Simulation summary

At the MACE-MPA-0 (machine-learned potential) level, the Pd-In compound PdIn$_2$ [No. 70] (remark: without LO-TO splitting) shows a top zone-centre optical mode of 191 1/cm.
At the r2SCAN meta-GGA level, the (010) face of Y-Zn-Ga compound Y$_4$ZnGa$_3$ [No. 44] (8.6 Å thick) shows a specific surface energy of 1.35 J/m2.
At the HISS level, the (010) face of SrCuMnTe$_3$ (strontium copper manganese telluride) [No. 11] (8.3 Å thick) (remark: doubtful: it includes the strain energy of another functional's geometry) shows a specific surface energy of 0.35 J/m2.
At the r2SCAN+D3(BJ) level, beryllium selenide (BeSe) [No. 164] shows a mean atomic volume of 18.3 Å³/atom.